Computed values

Compound, Symmetry, Case, Functional, IP [eV]
tetragonal BiOI, P4/nmm, "sheet, 1 layer", PBE+D3, 6.27